We ran DFT (r2SCAN) on the (010) surface of NpPt (Cmcm) (5.1 Å film) (remark: doubtful: the cells may be in different spin or electronic states, so their differences needn't come from the stated change) and found that its vacuum work function is 3.03 eV. When the (100) facet of MgTiZn intermetallic (P4/nmm, No. 129) (film thickness 7.9 Å) is calculated with r2SCAN+D3(BJ), the vacuum work function is 3.57 eV. When the (10-10) facet of ScAuSn intermetallic (P6₃mc, No. 186) (film thickness 7.8 Å) is calculated with DFT-PBEsol, the vacuum work function is 4.59 eV. We ran DFT (r2SCAN) on the (11-20) facet of Ru₃Ir₃Co intermetallic (R3m, No. 160) (film thickness 4.0 Å) (remark: doubtful) and found that its vacuum work function is 4.56 eV. We ran DFT-PBEsol on the (010) surface of Sc3SbSe2 (C2/c) (5.9 Å film) and found that its vacuum work function is 3.87 eV. When the (11-20) surface of Ti2PtAgAl2 (P-6m2) (6.6 Å film) is calculated with DFT (r2SCAN), the vacuum work function is 4.73 eV. When the (110) facet of Sc₂RuZn₂ intermetallic (I4/mmm, No. 139) (film thickness 9.1 Å) is calculated with BEEF-vdW, the vacuum work function is 4.15 eV. When the (001) facet of Cu₃ZnAl₂ intermetallic (Imma, No. 74) (film thickness 6.3 Å) is calculated with DFT-PBEsol, the vacuum work function is 4.72 eV.